Computed values

r2SCAN+rVV10 gives a surface Ir atom (bonded to 9 Ir, and to C of the adsorbate; 1.1 Å below the adsorbate-free surface's top heavy atom) beside reacted CF2 (split into CF (on Ir and O) and F (on Ir)) on Ir(111) with a quarter monolayer of O adsorbed at fcc hollows in a (2×2) pattern (surface coverage 0.98 nm⁻²) (remark: other products may be lower) an Ir-Ir bond length (min) of 2.66 Å, a maximum bond distance r_max(Ir–Ir) of 2.78 Å and a bond length between surface Ir and adsorbate C of 1.98 Å.